r2SCAN+D3(BJ) gives Ti4ZrS10 (P-3m1) (on the lattice of Ti4ZrSe10) a calculated smallest direct gap of 0.776 eV. CAM-B3LYP gives Hg$_{3}$SSe$_{2}$ (P3m1) (under uniaxial strain of +2% in the [0001] direction, other dimensions fixed) a calculated smallest direct gap of 2.153 eV.